Computed values

BiNiCeH₂ (P6₃/mmc, no. 194) by r²SCAN => nearest neighbours (Ni–H) 1.58 Å, nearest neighbours (Ni–Bi) 2.57 Å, nearest neighbours (Ce–H) 2.65 Å
SnInCa₄N₂ (Amm2, no. 38) by r²SCAN => nearest neighbours (Ca–N) 2.36 Å, nearest neighbours (In–Sn) 2.97 Å
Y₆C₂Te₃S (C2/m, no. 12) by r²SCAN => nearest neighbours (Y–C) 2.57 Å, nearest neighbours (Y–S) 2.78 Å, nearest neighbours (Y–Te) 3.00 Å
Ga₂AuIr₂ (P4/mbm, no. 127) by r²SCAN => nearest neighbours (Ir–Ga) 2.53 Å, nearest neighbours (Ir–Au) 2.78 Å
Ga₈RuZr₂ (P4/mmm, no. 123) by r²SCAN => nearest neighbours (Ru–Ga) 2.48 Å, nearest neighbours (Ga–Ga) 2.73 Å, nearest neighbours (Zr–Ga) 2.90 Å
U₂MgCs₂Te₆ (C2/m, no. 12) by r2SCAN+rVV10 => nearest neighbours (Mg–Te) 3.02 Å, nearest neighbours (U–Te) 3.05 Å, nearest neighbours (Cs–Te) 3.80 Å
SnTmCsCl₆ (P312, no. 149) by r2SCAN+rVV10 => nearest neighbours (Tm–Cl) 2.60 Å, nearest neighbours (Sn–Cl) 2.83 Å, nearest neighbours (Cs–Cl) 3.43 Å
YbTiF6 (P-1) by r2SCAN+U => nearest neighbours (Ti–F) 1.92 Å, nearest neighbours (Yb–F) 2.18 Å